formula  symmetry  case  theory  mean electronic dielectric constant ε∞  polarization-averaged long-wavelength refractive index
Ca2O6TiZr  C2/m, #12  in the Sr2ZrTiO6 lattice  GGA-PBEsol  5.414  2.327